Computed values

crystal & symmetry & case & theory & remark & net μ_spin per cell [μ_B] & largest on-site spin moment [μ_B] \\
\hline
Al2 As1 In1 P2 & P3m1 & V_Al (q = 0) center (next to 1 As and 3 P), supercell size: 24 atoms & r2SCAN meta-GGA & doubtful: the moment doesn't fit the electron count, so bands are partly filled on this k-mesh & 1.218 & 0.222 \\